Q: What does r2SCAN+rVV10 with HSE06 band edges give for Pnma Ca3AsN(100) on P-4m2 InGaP2(100) [zincblende (110)]?
A: The valence band offset Ev(film) − Ev(substrate) is -0.183 eV and the conduction band offset Ec(film) − Ec(substrate) is -0.333 eV.